First-principles data

## La2GdAl3Te6 [#1]
PBEsol+U results
maximum local spin moment: 6.914 μB

## Mg3Cu2In [#123], biaxially strained by +1.5% in the (001) plane
DFT (PBEsol) results
remark: doubtful: the k-mesh, or the interpolation on it, may be too coarse; without LO-TO splitting
highest Γ-point phonon frequency: 273 1/cm

## Li4BaSb2 [R-3m]
PET-MAD-S 1.6 (machine-learned potential) results
Voigt–Reuss–Hill shear modulus: 22.87 GPa
Hill Young's modulus EH: 54.28 GPa
single-crystal elastic constant C11: 68.64 GPa
single-crystal elastic constant C12: 11.14 GPa
single-crystal elastic constant C13: 9.31 GPa
single-crystal elastic constant C33: 63.52 GPa

## ZnGe3O4 [#25]
r2SCAN+rVV10 results
ρ_calc: 4.989 g/cm^3
nearest-neighbor distance averaged over all atoms: 1.958 Å
lattice parameter along the a axis: 3.950 Å
unit-cell parameter b: 6.511 Å
lattice constant c: 4.495 Å
average distance from the Ge site to its 4 nearest neighbors: 2.057 Å

## Be2Ti [#191]
DFT (PBEsol) results
V/N: 11.2 Å³ per atom

## Li2BaCaSb2 [#164]
SCAN results
remark: doubtful: it includes the strain energy of another functional's geometry
formation enthalpy: -1.05 eV/atom

## BaCd2CuO4 [#38]
MACE-MPA-0 (machine-learned potential) results
formation enthalpy: -1.28 eV/atom

## TaVCrRu [#99]
optB88-vdW results
formation enthalpy: -0.25 eV/atom

## Ti2HfC3 [Immm]
HISS results
min. optical phonon freq. at Γ (imag. as negative): 211.4 1/cm

## Ba2SrMgZn2Se6 [#12]
WC results
me*: 0.41 m_e

## CaNi3ZnAl [#10]
DFT (r2SCAN) results
e-ph coupling constant: 0.261
300 K electron mean free path: 8.525 nm

## Ag2CdGeS3Se [#8]
AM05 results
computed Eg: 0.39 eV